[HSE06] NaSc₃(H₂PO₃)₆(HPO₃)₂ (No. 2): calculated minimum vertical gap between the valence and conduction bands = 7.29 eV